Calculated properties

crystal & symmetry & case & theory & remark & result \\
\hline
AlCd2AgS4 & No. 121 & - & DFT (PBEsol) & doubtful & low-frequency dielectric constant 9.2 \\
silver indium selenide & - & (11-20)-oriented slab, roughly 9 angstroms thick, using the ordered phase's crystallographic axes, outermost selenium atoms replaced by sulfur & hybrid DFT (HSE06) & - & E_vac − E_VBM 6.07 eV \\
TlK & - & (11-20)-oriented slab, thickness ≈ 11 Å, Ga substituted for the outermost Tl & DFT (PBEsol) & - & electronic DOS in a window of about ±0.2 eV centered on the Fermi energy 0.543 states/eV per atom \\
Ir2Ba2BGe2 & No. 12 & (010) surface, 10.7 Å thin film & DFT (PBEsol) & - & vacuum work function 3.52 eV \\
Mg2BrI3 & Pm & sheet, 1 layer & DFT-LDA & doubtful: it includes the strain energy of another functional's geometry & formation energy from the elements -1.47 eV atom⁻¹ \\
MgHOF & No. 62 & nitrogen substituting for oxygen (NO), 1/8 substitution & LAK & - & total magnetic moment per cell 1 μB; largest on-site spin moment 0.603 μB \\
MnNi4Ge & C2/m & (100) surface, 11.2 Å film & DFT (r2SCAN) & - & mean nearest-neighbour distance 2.462 angstrom; height difference between the highest and lowest nuclei in the film 9.996 angstrom; closest atom–atom distance 2.431 angstrom \\
Cs6Ag3AuI2 & C2 & - & DFT (r2SCAN) & - & formation energy from the elements -0.60 eV atom⁻¹ \\
Cd6S2Se3Te & P31m & - & Stillinger-Weber (force field) & - & bulk modulus B 54 GPa \\
K3Ta2BiO9 & P-3m1 & Zr substituting for Ta, 1 in 4 & DFT (r2SCAN) & doubtful: the moment doesn't fit the electron count, so bands are partly filled on this k-mesh & total magnetic moment per cell 0.525 μB; largest on-site spin moment 0.072 μB \\
Zn2ZrSc & No. 123 & (110) surface, 4.6 Å thin film & DFT (r2SCAN) & - & theoretical band gap 0.00 eV \\
Ga4NP2As & No. 156 & (11-20) surface, 7.4 Å thin film & DFT (PBEsol) & doubtful: the reference from which the result counts may be unsound & surface energy per unit area 0.41 J/m² \\
Al5GaP4As2 & No. 8 & - & DFT-LDA & - & theoretical largest eigenvalue gap in the neighborhood of the Fermi level 1.449 eV; theoretical energy gap between occupied and unoccupied states 1.449 eV \\
TaMoS2Se2 & - & I substituting for S (next to 2 Mo and 1 Ta) in a sheet, 1 in 12 & DFT (PBEsol) & doubtful & vacuum work function 5.51 eV \\
Al2GaZr & No. 139 & - & DFT (r2SCAN) & - & lattice parameter a 3.912 angstrom; c-axis lattice parameter 9.123 angstrom \\
CuAgLa & No. 12 & (100) surface, 8.1 Å thin film & HSEsol & - & electronic DOS in a window of about ±0.2 eV centered on the Fermi energy 0.637 states/eV per atom \\
Rh2KP2 & No. 139 & (101) surface, 11.1 Å thin film & DFT (PBEsol) & - & surface energy per unit area 1.11 J/m² \\
Cu11NiLa & No. 2 & neutral nickel on the copper site (NiCu) (next to 12 Cu, 1 La and 1 Ni), 26-atom supercell & hybrid DFT (HSE06) & - & electronic DOS in a window of about ±0.4 eV centered on the Fermi energy 0.283 states/eV per atom \\
GaPt6Ba2As & No. 166 & (11-20) surface, 13.4 Å thin film & DFT (r2SCAN) & - & vacuum work function 4.26 eV \\
AlKSiO4 & No. 82 & neutral silicon on the aluminum site (SiAl), 28-atom supercell, referenced to the pure elements & DFT (r2SCAN) & - & energy of formation 3.88 eV \\
AlV3 & No. 65 & (010) surface, 8.5 Å thin film & DFT-LDA & doubtful: it includes the strain energy of another functional's geometry & surface energy per unit area 2.12 J/m² \\
sodium hexachlorozirconate & No. 148 & two-dimensional structure, 2 layers thick & rVV10 & - & harmonic mean of the directional hole effective masses 4.769 mₑ \\
ZnAg2Sc & No. 99 & - & hybrid DFT (HSE06) & doubtful: it includes the strain energy of another functional's geometry & formation energy from the elements -0.18 eV atom⁻¹ \\
Cs2NiP2S6 & P21/c & Rb substituting for Cs, 1 in 8 & r²SCAN+rVV10 & - & total magnetic moment per cell 8 μB; largest on-site spin moment 1.454 μB \\